Within HSE03, a two-dimensional structure of NiClI (in-plane ε_xx = ε_yy = +0.5%) is found to have a computed bandgap energy of 1.88 eV.
orthorhombic Ba4Ti2PtO10 (space group Cmce) (ε = +3% along [010], all other strain components zero) was studied in DFT-PBE, where its computed bandgap energy equals 1.97 eV.
Within DFT-PBE, LiNbO3-type ZnGeO3 (space group R3c) (+2% biaxial strain in the (10-10) plane) is found to have a computed bandgap energy of 1.00 eV.
tetragonal PbTiO2S (space group P4/mmm) was studied in DFT-r2SCAN, where its computed bandgap energy equals 0.37 eV.